Calculated properties

[ωB97X-D3(BJ)] the transition state of the gas-phase ligand exchange WH3Cl2 + AlH3 → WH4Cl + AlH2Cl, doublet path, step 1 of 2: summed atomic spin populations Σρ_spin of the reactant 1 fragment = 0.91